First-principles data

Zr(NEtMe)4 adsorbed on hydroxylated hexagonal La2O3(0001), with 10.0 OH per nm², coverage 0.83 per nm², intact | HSE06-D3//r2SCAN+rVV10 (remark: not checked against measurements; one of several forms of this termination; the surface is metastable, as it has a lower form; a bond of the surface opens) | ΔE_ads (negative means binding): -2.19 eV
the reaction HCOOH* + Cl* → HCOO* + HCl* on Ru(0001) | harmonic transition-state theory on rev-vdW-DF2 (remark: this method missed its lab check on barriers) | log10 of the forward rate constant in s⁻¹ at 200 °C, per site at unit coverages: 3.0 | log10 of the forward rate constant in s⁻¹ at 300 °C, per site at unit coverages: 4.7 | log10 of the forward rate constant in s⁻¹ at 400 °C, per site at unit coverages: 5.8 | log10 of the reverse rate constant in s⁻¹ at 300 °C, per site at unit coverages: 11.2
amorphous InGaZnO4 with a surface OH density of 6.9 nm⁻², N atom (bonded to 2 C and Ta; accepting an H bond from O; one of 2 alike) of intact adsorbed Ta(NMe2)5, coverage 0.86 per nm² | PBEsol ΔSCF on r2SCAN+rVV10 geometries (remark: not checked against measurements; one small patch, and a learned potential made the glass; the surface is metastable, as it has a lower form; at best metastable, as a reacted form is lower) | core-level N 1s binding-energy shift (relative to N bonded to 2 C and Ta in gaseous Ta(NMe2)5, 1.45, 1.45 and 2.04 Å from its heavy neighbours): -0.02 eV
the gas-phase dissociative electron attachment e⁻ + pyridine → C5H4N⁻ (SMILES [c]1ccncc1) + H | r2SCAN-D4//ωB97X-D3(BJ) (remark: not checked against measurements) | thermochemical reaction threshold ΔE(0 K): 3.31 eV
rutile tin dioxide (space group P4_2/mnm), missing O atom (v_O), charge +1, spin 1/2, about C2v symmetry, nucleus: Sn with 6 O at 2.05 to 2.09 Å, 4.82 Å from the atom with the most spin, mean of 4 alike | HSE | spin-up minus spin-down electron count in the atom's Voronoi cell: 0.002 electrons | atomic s spin population ρ_s (PAW sphere): 0.003 electrons
copper at the Σ3 (111)[1-10] symmetric tilt grain boundary in fcc rhodium, one solute atom per 0.75 nm² | r²SCAN (remark: only its sign was checked against measurements; the host has moments that may be an artifact) | solute-induced change in the work of separation per solute atom in the Rice-Wang model, lowest-energy site on either fracture surface (negative = embrittling): -0.26 eV | work of separation with solute minus that without, per area (solute at the most stable site of either fracture surface): -0.06 J m-2
isolated system of one neutral sulfur atom and one neutral hafnium atom, lowest electronic state found, spin-unrestricted | scalar-relativistic r2SCAN (remark: spin-contaminated, so the true ground state's may differ) | N_α − N_β at R = 1.1 Å: 0.00 | N_α − N_β at R = 1.3 Å: 2 | N_α − N_β at R = 1.4 Å: 0.00 | N_α − N_β at R = 1.5 Å: 0.00 | N_α − N_β at R = 1.6 Å: 0.00 | N_α − N_β at R = 1.8 Å: 0.00
the gas-phase ion-pair formation e⁻ + TeBr(NH2) → Te(NH2)⁺ + Br⁻ + e⁻ | ωB97M-V//ωB97X-D3(BJ) (remark: not checked against measurements; a ground state's spin is unsure) | thermochemical reaction threshold ΔE(0 K): 7.11 eV
w-Al0.75Sc0.25N with 18.8% Ti and 6.25% compensating vacancies on the cation sublattice, stress-free, one quasi-random Al24Sc12Ti9N48 cell | r²SCAN (remark: the same calculation in r2SCAN+rVV10 missed its lab check) | ordinary component of the high-frequency dielectric tensor, E ⊥ c: 5.69 | electronic contribution-only relative permittivity ε_∞,33, 3 ∥ c: 6.07
TiSi2 (space group Cmcm), Ni on Si's site, the 4c Si site whose nearest neighbor is Si at 2.51 Å | GGA-PBEsol (remark: not checked against measurements) | ΔE_f relative to the most stable Ni site (Ti-rich limit set by E_f = 0 for a native defect): 0.00 eV | ΔE_f relative to the most stable Ni site (Si-rich limit set by E_f = 0 for a native defect): 0.37 eV | defect formation energy relative to the lowest-energy Ni site, with chemical potentials halfway between their extremes: 0.00 eV
aqueous oxidation of the Ge-H bond of GeH(GeH3)2-H (a cluster model of germanium) by H2O2 with HCl, 3 further explicit waters, etchant at 1 mol/L, its parts already together, one-step oxidation | LC-ωPBE-D3(BJ)/SMD//B3LYP-D4 (remark: this method missed its lab check) | G(reactant complex) − G(separated reactants) at 25 °C: 26.2 kJ mol⁻¹ | ΔG‡ relative to separated reactants (Ge-O and H-O forming, Ge-H and O-O breaking, 25 °C): 145.3 kJ mol⁻¹ | relative Gibbs energy of the post-reaction complex (25 °C, separated reactants as zero): -360.7 kJ mol⁻¹
gaseous B(OiPr)3, name: triisopropoxyborane | binary-encounter-Bethe (BEB) theory on Hartree-Fock orbitals with an ωB97M-V threshold (remark: not checked against measurements) | maximum total EI cross section: 29.2 Å² | electron energy E_max at peak ionization cross section: 82 eV
rutile TiO2 with 2 Al_Ti and 1 V_O per 16-f.u. cell, lowest arrangement found, (110) film strained 50% of the way to the lattice of MoO2, space group Cm | DFT-LDA (remark: not checked against measurements; the rutile cell can't hold a distortion that may lower it; for one orientation of the dopants) | strain energy relative to the unstrained cell: 45.0 meV per formula unit | average biaxial stress (+ tensile, − compressive): 0.5 GPa | in-plane strain ε_∥ applied via the basal lattice parameter (> 0 for tension): 3.07 % | in-plane epitaxial strain applied through c (positive for tension): -2.65 %
amorphous In-Ga-Zn oxide (In:Ga:Zn = 10:1:1), In atom (bonded to 6 O; to 5 O without the defect; 2.56 Å from the defect) at interstitial H (charge -1; as a hydroxyl; nearest metals In at 2.6 Å, Ga at 2.7 Å, In at 2.7 Å, In at 2.7 Å and In at 2.8 Å) | LAK on r2SCAN geometries (remark: such values missed their lab check, which had only other elements; a learned potential made the glass; it may ionize in a larger cell; metals trap two of the electrons, and in HSE06 such forms are almost never as stable as charge +1) | QCC C_Q for In-115: -169 MHz
bulk HfF4 (space group C2/c), etch reaction HfF4(s) + 3 HBr(g) → HfFBr3(g) + 3 HF(g) | rev-vdW-DF2//r2SCAN+rVV10 (remark: only r2SCAN+rVV10 has a lab check's verdict) | overall energy of reaction per atom etched: 2.64 eV
the gas-phase dissociation WO(NH2) → W(NH2) + O | PBE0-D3(BJ)//ωB97X-D3(BJ) (remark: not checked against measurements; a ground state's spin is unsure) | bond dissociation energy (BDE) at 0 K: 7.43 eV
the reaction CH3CH(CH3)NCCH* → CH3C(CH3)NCCH* + H* on Co/Si-terminated CoSi(100) | RPBE//rev-vdW-DF2 (remark: not checked against measurements) | energy of reaction with all species adsorbed separately: 0.61 eV
bare (110) face of NiAl, surface Ni atom (bonded to 6 Al and 4 Ni, and to O of the adsorbate; 0.1 Å below the adsorbate-free surface's top heavy atom) beside reacted acetic acid (split into C2H3O (on Al and Ni) and OH (on Al and Ni)), coverage 1.08 per nm² | RPBE ΔSCF on r2SCAN+rVV10 geometries (remark: its lab check passed, but had no case like this; other products may be lower) | Ni 2p3/2 BE (vs. E_F, one-point calibration to experiment): 852.37 eV | binding energy offset of the nickel 2p3/2 photoemission peak from the substrate's own peak: -0.50 eV
the gas-phase dissociative electron attachment e⁻ + SiPhCl2 → SiCl2⁻ + Ph | ωB97M-V//ωB97X-D3(BJ) (remark: not checked against measurements) | thermochemical reaction threshold ΔE(0 K): 1.26 eV
aqueous equilibrium [SiO2(OH)2]²⁻ + C2H5NO2 + H2O ⇌ [Si(C2H4NO2)(OH)5]²⁻, ligand, in any protonation state: glycinate | ωB97M-V/C-PCM//B3LYP-D4 with no outer waters (remark: not checked against measurements, and ωB97M-V/SMD's mean absolute error on binding constants is 8.1 log units) | log_10 K (25 °C): 5.5
OH-containing amorphous SiO2 (OH/Si molar ratio 1/6, cell composition Si36O75H6), reaction Si-OH + HCl → Si-Cl + H2O of one molecule with one Si-OH bond, at one 1.62 Å bond picked for a low product, with the attacked Si bonded to 4 O, and the leaving O to 1 H and 1 Si at an angle of 124° to the bond | rev-vdW-DF2 on r2SCAN+rVV10 geometries (remark: the same calculation in r2SCAN+rVV10 missed its lab check on reaction energies; the glass is a bond-switching model) | ΔE_r (free gas + empty glass → reacted glass + free gaseous byproduct, < 0 if favorable): 0.11 eV
SiO2 (silica), O PKA, α-quartz structure, bonded to 2 Si, 180-atom cell at 0 K, kicked along [0.45 0.55 -1 -0.62], 48° from pointing at a bonded neighbour, on a line that passes 0.6 Å from the O atom 4.5 Å ahead, one trajectory after a recoil of 22.6 eV | r2SCAN molecular dynamics | recoil atom displacement after 27.67 fs: 2.90 angstrom | recoil atom displacement after 42.5 fs: 3.70 angstrom | recoil atom displacement after 63.74 fs: 4.28 angstrom | recoil atom displacement after 94.48 fs: 4.98 angstrom | recoil atom displacement after 140.4 fs: 5.04 angstrom | recoil atom displacement after 210.45 fs: 4.80 angstrom
elementary step Zn(C2H5)2F* + * → Zn(C2H5)2* + F* on Mo(110) | harmonic transition-state theory on optB88-vdW//rev-vdW-DF2 (remark: the same calculation in rev-vdW-DF2 missed its lab check on barriers; a bond is so stretched that an adsorbate may be little more than its pieces; the path may not begin at the reactant's pose; no saddle was found on the path) | log₁₀ of the forward rate constant k_f (s⁻¹) at 200 °C: 12.9 | log₁₀ of the forward rate constant k_f (s⁻¹) at 300 °C: 13.0 | log₁₀ of the forward rate constant k_f (s⁻¹) at 400 °C: 13.1
gas-phase dissociation GaMe2(CH2SiMe3)⁺ → GaMe2 + CH2SiMe3⁺ (rearranged) | ωB97M-V//ωB97X-D3(BJ) (remark: not checked against measurements) | energy of dissociation at 0 K: 1.51 eV
the reaction Si2H6* + Cl* → SiH3SiH2* + HCl* on Si-terminated NiSi2(111) | harmonic transition-state theory on RPBE//rev-vdW-DF2 | log10 of the forward rate constant in s⁻¹ at 200 °C, per site at unit coverages: -3.1 | log10 of the forward rate constant in s⁻¹ at 300 °C, per site at unit coverages: -0.4 | log10 of the forward rate constant in s⁻¹ at 400 °C, per site at unit coverages: 1.5 | log10 of the reverse rate constant in s⁻¹ at 300 °C, per site at unit coverages: 3.5
gaseous RhF(NH2)⁺, triplet, cation of: amidofluororhodium | ωB97M-V//ωB97X-D3(BJ) (remark: the singlet is spin-contaminated, so the true gap may differ much; a ground state's spin is unsure) | E(singlet) − E(triplet): 0.05 eV
the gas-phase ion-pair formation e⁻ + Ga(C5Me5)Me → GaMe⁺ + C5Me5⁻ + e⁻ | PBE0-D3(BJ)//ωB97X-D3(BJ) (remark: not checked against measurements) | thermochemical reaction threshold ΔE(0 K): 7.62 eV
Pt7Cu (space group Fm-3m), averaged over orientations, single crystal with fully diffuse surfaces | r2SCAN + a Boltzmann size-effect model (remark: not checked against measurements; its bulk resistivity comes from a calculation that missed its lab check) | electrical resistivity as a 5 nm thin film at 295 K: 15.3 μΩ·cm | electrical resistivity as a 10 nm thin film at 295 K: 12.6 μΩ·cm | electrical resistivity as a 20 nm thin film at 295 K: 11.1 μΩ·cm | electrical resistivity as a 50 nm thin film at 295 K: 10.3 μΩ·cm
Cr-doped m-ZrO2 (P21/c), 12.5 cat% Cr, with 3.12% compensating O vacancies, stress-free, one quasi-random Zr28Cr4O62 cell | HSE | average clamped static dielectric constant: 18.6 | lowest eigenvalue of the clamped static dielectric tensor: 15.8 | intermediate principal clamped static permittivity ε^S: 19.3 | greatest principal value of the static relative permittivity tensor at zero strain change: 20.7
dissociative attachment process e + RuCl2(CO)4 → Cl⁻ + RuCl(CO)4 in the gas phase | r2SCAN-D4//ωB97X-D3(BJ) (remark: not checked against measurements) | thermochemical reaction threshold ΔE(0 K): -0.51 eV
the gas-phase reaction [TaCl5]2 → 2 TaCl5 | a collision-limit estimate on ωB97M(2)//PBE0-D3(BJ) (remark: not checked against measurements) | log10 of the upper limit to the high-pressure-limit rate constant (s⁻¹) at 200 °C: 10.8 | log10 of the upper limit to the high-pressure-limit rate constant (s⁻¹) at 300 °C: 12.2
isolated system of one neutral tellurium atom and one neutral iridium atom, lowest electronic state found, head-on collision, by centre-of-mass energy | scalar-relativistic ωB97M-V (remark: not checked against measurements; lacks spin-orbit coupling, which matters here) | r_min(E = 1 eV): 1.921 angstrom | r_min(E = 3 eV): 1.855 angstrom | r_min(E = 10 eV): 1.711 angstrom | r_min(E = 30 eV): 1.519 angstrom | r_min(E = 100 eV): 1.264 angstrom